Q: What does MS-PBEl give for Ti3SnN2 in P63/mmc?
A: The mean density of states in a window of roughly ±0.4 eV centred on EF is 0.531 states/eV per atom.

Q: What does r2SCAN give for ordered AlP0.5Sb0.5 in P-4m2 (under biaxial strain of +1% in the (110) plane)?
A: The strain energy Es is 1.667 meV per atom and the mean biaxial stress (tension positive) is 1.071 GPa.

Q: What does LMBJ give for K2Li4BiAs in Pmm2 (remark: doubtful)?
A: The reciprocal of the direction-averaged inverse hole effective mass is 0.431 m_0.

Task: estimate the PBEsol result for SrPdO3 in P6322.
Answer: average volume per atom 15 Å³/atom